DFT results

r2SCAN+rVV10//rev-vdW-DF2 predicts that AlI<sub>3</sub> on NiAl(110) (Al/Ni termination) precovered by 1-dimethylamino-2-propoxide at 2.4 per nm² (1.64 nm² cell, dmap: 1-dimethylamino-2-propoxide) (remark: the same calculation in rev-vdW-DF2 missed its lab check on clean surfaces; it may split as it lands; the layer has a lower arrangement that the search missed; the clean surface's cell may differ in width) has a coverage-induced change in adsorption energy from the clean surface (positive if weaker) of 0.39 eV.
RPBE//rev-vdW-DF2 predicts that CH<sub>3</sub>CH<sub>2</sub>I* → C<sub>2</sub>H<sub>5</sub>* + I* on Mo(110) precovered with 1.7 C<sub>6</sub>H<sub>6</sub>/nm² (periodic surface cell of 1.75 square nanometres) (remark: any barrier to entering the layer is left out; further bonds break past the saddle) has an E<sub>TS</sub> relative to the gas-phase reactant of -0.09 eV.
HISS gives Mg on Zr's site in monoclinic ZrO2 (space group P21/c) (net spin 0 μB at charge 0 and 1 μB at charge -1) (remark: a lower electronic state was found; one charge is never the lowest (negative U); from an extrapolated curve; such values missed their lab check) an E<sub>rel</sub> (q = -1, from the q = 0 geometry) of 4.68 eV.
r2SCAN+rVV10 gives the reaction Si-H + H2S → Si-SH + H2 of one molecule with one Si-H bond in hydrogenated amorphous silicon, with 10% H (modelled as H12Si108) (at one 1.49 Å bond picked as typical, with the attacked Si bonded to 1 H and 3 Si, and the leaving H to 1 Si, at the transition state) (remark: a learned potential made the glass; other bonds change too) a QTAIM charge of the attacked Si center of -0.15 e, a Bader charge of the leaving hydrogen of -0.22 e, a q<sub>Bader</sub>(S of the molecule) of -0.55 e and a transferred-H Bader charge of 0.10 e.
r2SCAN+rVV10 gives a freestanding (0001)-oriented film of wurtzite AlN (P63mc, 7 cation layers thick) (2×2 lateral cell, 3 adsorbed OH⁻ on the positive polar face and 3 H⁺ on the negative one, 1 Sc on Al sites per 33 Å² in the first cation layer of the negative face) (remark: not checked against measurements; sensitive to the arrangement of H) a vacuum-level offset of the doped film minus that of the undoped film (positively polarized surface relative to negatively polarized surface) of -0.11 eV.
r2SCAN with semicore states gives an In atom (bonded to 4 O at 2.02 to 2.13 Å) in amorphous In<sub>2</sub>O<sub>3</sub> (quenched structure 6, no defects) (remark: such values missed their lab check, which had only other elements; a learned potential made the glass) a ¹¹⁵In quadrupolar coupling constant C_Q of 179 MHz.
hybrid DFT (HSE06) gives Fe<sub>Bi</sub> in rhombohedral Bi<sub>2</sub>Te<sub>3</sub> a closest iron–tellurium distance, charge state 0 of 2.86 Å, an off-centre displacement of the Fe atom at charge 0 of 0.30 Å, a closest iron–tellurium distance, charge state -1 of 2.86 Å and an off-centre displacement of the Fe atom at charge -1 of 0.13 Å.
LC-ωPBE-D3(BJ)/SMD//B3LYP-D4 gives the aqueous cleavage of the Zn-S bond of Zn(OH)(H2O)2-SH (a cluster model of ZnS) by H3PO4 (3 further explicit waters, etchant at 1 mol/L, a path on which the metal first binds the new group) (remark: this method missed its lab check; the metal has fewer neighbors than in many solids, so may react far more easily than its film; the metal may hold too few waters; ωB97M-V's barriers on metals are below measured ones) a free energy of activation ΔG<sub>act</sub> (25 °C, max. rise from reactants or any prior minimum) of 58.9 kJ mol⁻¹ and a per-bond log10 TST rate (rate in s⁻¹) for 1 M etchant at T = 25 °C of 2.5.
ωB97X-D3(BJ) predicts that the TS of the ligand exchange SiF<sub>4</sub>(g) + GeH<sub>4</sub>(g) → SiHF<sub>3</sub>(g) + GeH<sub>3</sub>F(g) (singlet PES) has an absolute value of the imaginary frequency of 299 cm^-1, a bond length d_Si–Ge of the additional bond between the two reacting species of 2.90 Å, a Mayer bond order for the additional inter-reactant Si-Ge bond of 0.19 and an overall charge on the first reactant's atoms by Hirshfeld (stockholder) partitioning of -0.26 e.
r2SCAN with semicore states predicts that an In atom (bonded to 6 O at 2.11 to 2.23 Å) in amorphous InGaZnO_x (In/Ga/Zn molar ratio 3/2/1) (quenched structure 5, no defects) (remark: such values missed their lab check, which had only other elements; a learned potential made the glass; the sign means little, as η is near 1) has a ¹¹⁵In quadrupolar coupling constant C_Q of 67 MHz.
RPBE on r2SCAN geometries gives Au migration by the vacancy mechanism in Ni2Al3 (space group P-3m1) (on Al's site, paired with a vacancy of Al) (remark: the same calculation in r2SCAN missed its lab check) a diffusion activation energy at constant vacancy concentration of 0.71 eV.
DFT (r2SCAN) gives HfO<sub>2</sub> (space group Pca2<sub>1</sub>, No. 29) (polar o-phase (b < c < a setting), (001)[100] shear, remaining stresses relaxed) a strain energy at 1.4% shear strain of 0.7 meV/atom, a strain energy at 3.5% shear strain of 4.1 meV/atom, a strain energy at 5.2% shear strain of 9.0 meV/atom, a strain energy at 6.1% shear strain of 12.1 meV/atom, a strain energy at 7% shear strain of 15.4 meV/atom and a strain energy at 7.4% shear strain of 17.2 meV/atom.
HSE06 ΔSCF on r2SCAN geometries predicts that an In atom (with a share of the trapped electrons; neighbours O at 2.13, 2.14 and 2.16 Å; nearest metal Zn at 2.72 Å; 1.57 Å from the defect) at an O vacancy with one H 2.5 Å away (charge -1; as H on metal; the missing O was bonded to 1 In and 3 Zn; the metals nearest to the vacant site are In at 1.6 Å, Zn at 1.8 Å, Zn at 1.8 Å, Zn at 2.1 Å and In at 3.4 Å) in amorphous In-Zn-O with In:Zn = 1:2 (remark: not checked against measurements; a learned potential made the glass; it may ionize in a larger cell; metals trap two of the electrons, and in HSE06 such forms are almost never as stable as charge +1; without the cell's charged background, about 0.2 eV higher per unit of positive charge) has an In 3d BE shift vs. mean In BE of the defect-free film of -0.24 eV.
HSE06 ΔSCF on r2SCAN geometries predicts that an In atom (with a share of the trapped electrons; neighbours O at 2.12, 2.12, 2.16 and 2.50 Å; nearest metal Zn at 2.69 Å; 1.7 Å from the defect) at an O vacancy with one H 2.5 Å away (charge -1; as H on metal; the missing O was bonded to 2 In and 2 Zn; the metals nearest to the vacant site are In at 1.7 Å, Zn at 1.8 Å, In at 2.1 Å, Zn at 2.3 Å and Ga at 3.4 Å) in InGaZnO<sub>4</sub> (amorphous, low density, 5.24 g/cm³) (remark: not checked against measurements; a learned potential made the glass; it may ionize in a larger cell; metals trap two of the electrons, and in HSE06 such forms are almost never as stable as charge +1; without the cell's charged background, about 0.2 eV higher per unit of positive charge) has an In 3d BE shift vs. mean In BE of the defect-free film of -0.83 eV.
HSE06//r2SCAN+rVV10 gives the removal of one surface atom as AlF3(g) on amorphous Al<sub>2</sub>O<sub>3</sub> with F (rearranged, 3.6 O replaced per nm², 2 F added per O removed) (in-plane supercell area: 1.11 nm2) (remark: not checked against measurements; a rebuilt layer, which a real surface needn't reach; an upper bound; one patch of a glass that a learned potential made) an energy required for removal at the least strongly held site found, any ligands being taken from the surface of 4.61 eV.
r2SCAN+rVV10//rev-vdW-DF2 predicts that the reaction ZrCpCl3* → ZrCl3* + (Cp)* on Al-terminated D023-ZrAl3(110) (remark: the same calculation in rev-vdW-DF2 missed its lab check; DFT didn't follow the whole path) has an activation barrier relative to the adsorbed reactant of 1.47 eV and an E<sub>TS</sub> relative to the gas-phase reactant of -0.26 eV.
ωB97M-V//ωB97X-D3(BJ) predicts that the gas-phase ion-pair formation e⁻ + YH(tBu)2 → Y(tBu)2⁺ (rearranged) + H⁻ + e⁻ (remark: not checked against measurements) has a 0 K thermochemical limit for the reaction of 7.24 eV.
ωB97M-V//ωB97X-D3(BJ) gives the gas-phase dissociation AsMe2(NEtMe)⁺ → AsMe2⁺ + NEtMe (remark: not checked against measurements) a dissociation energy at 0 K of 2.89 eV.
r2SCAN+rVV10 gives the reaction O-TaCl4* + H2 → O-TaHCl3* + HCl (co-reactant's ligand exchange; following O-H* + TaCl5 → O-TaCl4* + HCl; the grafted Ta is bonded to one O and one OH of the surface) on (101)-oriented alpha-cristobalite SiO<sub>2</sub> with a silanol number of 4.9 OH/nm2 (all single silanols) (computational cell spanning 1.63 nm^2) a length of the newly formed Ta–H bond in the product of 1.73 Å.
optB88-vdW on rev-vdW-DF2 geometries predicts that an ordered monolayer of the thiol C12H26S (R-SH → RS* + ½ H2, R = dodecyl) on pristine Nb(110) (grafting density 5.21 molecules/nm², 2 per simulation cell) (remark: not checked against measurements; noisy by about 0.05 eV) has a work function of the unfunctionalized surface of 4.70 eV.
RPBE//rev-vdW-DF2 predicts that cyclo[CH<sub>2</sub>CH<sub>2</sub>CH<sub>2</sub>CH<sub>2</sub>CH<sub>2</sub>CH<sub>2</sub>CH<sub>2</sub>CH]* + * → cyclo[CH<sub>2</sub>CH<sub>2</sub>CH<sub>2</sub>CH<sub>2</sub>CH<sub>2</sub>CH<sub>2</sub>CHCH]* + H* over Ir(100) has an activation barrier relative to the adsorbed reactant of 0.31 eV.
DFT (r2SCAN) predicts that an O atom (bonded to 2 In and 1 Zn; to 3 In without the defect; 2.96 Å from the defect) at interstitial H (charge -1; as H on metal; nearest metals Zn at 1.6 Å, Ga at 1.8 Å, Zn at 2.9 Å, Ga at 3.0 Å and Ga at 3.3 Å) in amorphous InGaZnO_x (In/Ga/Zn molar ratio 1/1/2) (remark: such values missed their lab check; a learned potential made the glass; usually not the lowest form at this charge; includes a lasting rearrangement of the glass) has a nuclear quadrupole coupling constant C_Q of ¹⁷O of 5.05 MHz and an asymmetry parameter η of the electric field gradient tensor of 0.67.
DD-r2SCAN predicts that the Fe<sub>Ga</sub>-Ge<sub>Ga</sub> associate in β-Ga<sub>2</sub>O<sub>3</sub> (space group C2/m, No. 12) (most stable geometry for each charge state) (remark: its two charges lie on unlike sites or axes; not checked against measurements) has a donor level (1+/0) above E<sub>v</sub> of 4.18 eV, a pressure coefficient of the (+1/0) transition level relative to the valence band maximum of 18 meV/GPa and a pressure coefficient of E<sub>C</sub> − ε(+1/0) of 27 meV/GPa.
ωB97X-D3(BJ) gives the reactant complex of the gas-phase ligand exchange Ti(N(CH3)2)3Cp + AlCl3 → Ti(N(CH3)2)2CpCl + Al(N(CH3)2)Cl2 (in the singlet electronic state) a S<sub>rel</sub> (298 K, 1 bar, separated reactants as zero) of -215.6 J/(mol K) and an overall charge on the first reactant's atoms by Hirshfeld (stockholder) partitioning of 0.36 e.
r2SCAN on HSE06 geometries gives Sb on N's site in wurtzite AlN (space group P63mc) (charge -1, spin 1/2, about Cs symmetry, nucleus: Al with 4 N at 1.86 to 1.93 Å and 1 Al at 2.63 Å, 2.63 Å from the atom with the most spin, mean of 2 alike) (remark: the isotropic part lacks core polarization) a ²⁷Al isotropic hyperfine coupling constant of 9.25 MHz and a b(²⁷Al) = (A<sub>∥</sub> − A<sub>iso</sub>)/2 of 8.43 MHz.
PBEsol on HSE06 geometries gives the Zn<sub>Si</sub>-Li<sub>i</sub> associate in diamond cubic Si (space group Fd-3m, No. 227) (charge 0, spin 1/2, about C1 symmetry, nucleus: Si with 4 Si at 2.36 to 2.37 Å, 3.82 Å from the atom with the most spin) (remark: probably depends on the cell's size; the isotropic part lacks core polarization) an isotropic hyperfine constant a(²⁹Si) of -7.71 MHz and a silicon-29 dipolar hyperfine coupling constant (A∥ − A<sub>iso</sub>)/2 of -3.57 MHz.
one-shot HSE06 on r2SCAN+rVV10 orbitals and geometries gives a free-standing brookite TiO<sub>2</sub> nanosheet with (210) faces and 4 cation layers (indexed in a 9.2 × 5.4 × 5.1 Å basis, double-sided HF adsorption, 4 per side per 73 Å² cell) (remark: not checked against measurements; sensitive to the arrangement of H; the k-mesh can miss a band edge) an average ionization potential of the two surfaces of 8.54 eV.
r2SCAN+rVV10 predicts that the short-circuited TiN(111)/wz-Al<sub>0.67</sub>Sc<sub>0.33</sub>N(0001)/TiN(111) heterostructure with each electrode terminated by its Ti plane (8 cation planes thick, ordered alloy with zigzag chains of the rarer cation, rock-salt TiN strained to fit the film, abrupt single-domain model, with Ru in place of the metal of the electrode's first plane at its top interface, polarized toward the top interface, planes counted from the interface that the polarization points away from) (remark: not checked against measurements; the electrode is strained by up to 5.6%) has a layer-resolved density of states at E<sub>F</sub> for cation layer 7 of 0.0054 per eV per cation and a layer-resolved density of states at E<sub>F</sub> for cation layer 8 of 0.0095 per eV per cation.
DFT (PBEsol) predicts that a CuInP2S6-type monolayer of CuBiP2S6 (in a form with the mobile ion in the middle plane, moved towards the phosphorus, on the polar form's lattice) (remark: not checked against measurements) has an energy relative to the polar phase of 193.36 meV per 10-atom cell.
PBEsol on rescaled r2SCAN geometries gives He trapped at a vacancy of Mo in MoN (space group Pnma) (He next to 6 N and 4 Mo) (remark: not checked against measurements) an E<sub>b</sub> of interstitial He to the vacancy (no ZPE, E<sub>b</sub> > 0 for attraction) of 3.63 eV and an energy released when the vacancy captures an interstitial He atom (positive if exothermic, with r²SCAN zero-point correction) of 3.68 eV.
DFT (r2SCAN) predicts that V_N near the Si<sub>3</sub>N<sub>4</sub>/GaN(1-100) interface (molecular N<sub>2</sub> reference state, Fermi level at E<sub>v</sub> of GaN, site bonded to 3 Si lying 3.5 Å into amorphous Si<sub>3</sub>N<sub>4</sub> from interface 2) (remark: one site in one model; the defect moves or rebonds away from this site; not checked against measurements) has an E<sub>form</sub>(q = -1) of 7.18 eV.
PBE0-D3(BJ)//ωB97X-D3(BJ) predicts that the product complex of the gas-phase reaction Mo(N(CH3)2)4 + Si(OH)(NH2)3 → Mo(OSi(NH2)3)(N(CH3)2)3 + HN(CH3)2 (singlet; second reactant: a molecular model of a silanol on nitride; surface modeled: silicon nitride) (remark: not checked against measurements; spin-contaminated) has a ΔH(298 K) relative to separated reactants of -61.0 kJ mol⁻¹.